{"formula": "the intermediate in the aqueous cleavage of the Si-H bond of Si(GeH3)2(SiH3)-H (a cluster model of SiGe) by F⁻", "case": "3 further explicit waters, etchant at 1 mol/L, associative path; at this point: adduct", "xc": "ωB97M-V/SMD//B3LYP-D4", "bond order (Wiberg) of the Si–H linkage to the departing fragment": 0.91, "IAO partial charge of the central Si [e]": 0.41, "net atomic charge of the leaving H from IAO population analysis [e]": -0.14, "new-bond Si–F Wiberg index": 0.27}
{"formula": "aqueous-phase oxidation of SiH(OH)2-GeH3 (a model cluster for SiGe) with H2O2 at the Si-Ge bond", "case": "stepwise oxidative pathway, 1 M etchant, 3 added explicit waters", "xc": "PBE0-D3(BJ)/SMD//B3LYP-D4", "remark": "this method missed its lab check; ωB97M-V's barriers for Ge and SiGe are far above those from measured etch rates", "activation free energy at 25 °C (largest rise from the reactants or any earlier minimum) [kJ mol⁻¹]": 75.8, "per-bond log10 TST rate (rate in s⁻¹) for 1 M etchant at T = 25 °C": -0.5}